Rb5LiO2Se (space group P4/mmm) was studied in r²SCAN+rVV10, where its electron effective mass m* equals 0.45 m_e.